Computed values

At the r2SCAN+rVV10 level, the etch step (*Si)(*SiF)2SiF + HF(g) → (*SiF)2SiF2 + *SiH (HF breaking the Si-Si back bond) on Si(110), with one F on each top Si atom (1.25 nm² cell) shows a Si-F distance at the transition state (a bond that the reaction forms) of 1.87 Å, a Si-H distance at the transition state (a bond that the reaction forms) of 2.32 Å, a scissile F–H bond length in the transition structure of 0.98 Å, a TS bond distance of the Si–Si bond cleaved in the reaction of 3.10 Å and a lower limit on the imaginary-mode frequency ν_i at the saddle point of 292 cm^-1.

At the r2SCAN+rVV10 level, the etch step (*NH)(*O)2SiF + HF(g) + HF(g) → (*NH)(*O)SiF2 + *OH + HF(g) (HF breaking the Si-O back bond, with a second HF as the proton's relay; NH in place of one of the site's O neighbours) on OH-terminated SiO2(101) (α-cristobalite, single silanols, 4.9 OH nm⁻²) (1.63 nm² cell) shows a Si-F distance at the transition state (a bond that the reaction forms) of 1.94 Å, a F-H distance at the transition state (a bond that the reaction forms) of 1.10 Å, a O-H distance at the transition state (a bond that the reaction forms) of 1.00 Å, a F-H distance at the transition state (a bond that the reaction breaks, shorter of two) of 1.18 Å, a F-H distance at the transition state (a bond that the reaction breaks, longer of two) of 1.61 Å and a scissile Si–O bond length in the transition structure of 1.78 Å.

At the r2SCAN+rVV10 level, the etch step (*GeF)(*Si)2SiF + HF(g) → (*GeF)(*Si)SiF2 + *SiH (HF breaking the Si-Si back bond) on Si0.5Ge0.5(100)-(2×1):F (one F per dimer atom) (at the Si that starts bonded to F at 1.60, Si at 2.35, Si at 2.36 and Ge at 2.47 Å, whose 2.36 Å bond breaks, 1.22 nm² cell) (remark: one random arrangement of the alloy) shows a Si-F distance at the transition state (a bond that the reaction forms) of 1.86 Å, a Si-H distance at the transition state (a bond that the reaction forms) of 2.00 Å, a scissile F–H bond length in the transition structure of 1.04 Å, a TS bond distance of the Si–Si bond cleaved in the reaction of 2.81 Å and a lower limit on the imaginary-mode frequency ν_i at the saddle point of 459 cm^-1.

According to r2SCAN+rVV10, the etch step (*NH)2(*O)Si(OH) + HF(g) + HF(g) → (*NH)2(*O)SiF + HF(g) + H2O(g) (HF replacing OH, with a second HF as the proton's relay) on amorphous Si2N2O with NH2, OH and NH surface densities of 1.7, 3.4 and 3.4 nm⁻², respectively (at the Si that starts bonded to O at 1.62, O at 1.66, N at 1.70 and N at 1.73 Å, whose 1.62 Å bond breaks, 1.18 nm² cell) (remark: one patch of a glass that a learned potential made; one site of one small amorphous model; the saddle covers only a later part of the step; the surface is metastable, as it has a lower form) has a Si-F distance at the transition state (a bond that the reaction forms) of 1.68 Å, a F-H distance at the transition state (a bond that the reaction forms) of 0.95 Å, a O-H distance at the transition state (a bond that the reaction forms) of 0.97 Å, a F-H distance at the transition state (a bond that the reaction breaks, shorter of two) of 1.54 Å, a F-H distance at the transition state (a bond that the reaction breaks, longer of two) of 1.97 Å and a scissile Si–O bond length in the transition structure of 2.31 Å.

According to r2SCAN+rVV10, the etch step (*N)2(*NH)SiCl + HF(g) → (*N)2SiClF···*NH2 (HF adding across the Si-N back bond (to *NH)) on β-Si3N4(0001) with 6.0 NH2 and 6.0 NH per nm² (1.50 nm² cell) has a Si-F distance at the transition state (a bond that the reaction forms) of 2.27 Å, a N-H distance at the transition state (a bond that the reaction forms) of 1.06 Å, a scissile F–H bond length in the transition structure of 1.49 Å and a lower limit on the imaginary-mode frequency ν_i at the saddle point of 317 cm^-1.

According to r2SCAN+rVV10, the reaction F* + SiMe3(NMe2) → NMe2* + SiMe3F (SiMe3(NMe2) = (dimethylamino)trimethylsilane) on non-crystalline HfO2 with an areal fluorine density of 6.7 atoms nm⁻² (1.19 nm² cell) (remark: one patch of a glass that a learned potential made; the slab has a lower form) has a d_TS(Si–F) of the bond formed in the reaction of 1.77 Å, a d_TS(N–Hf) of the bond formed in the reaction of 2.17 Å, a d_TS(Si–N) of the bond cleaved in the reaction of 2.50 Å, a d_TS(F–Hf) of the bond cleaved in the reaction of 2.12 Å, a lower bound on the saddle-point imaginary frequency of 121 cm^-1 and a ZPE contribution to the energy of the transition state measured from the separated reactants of 0.05 eV.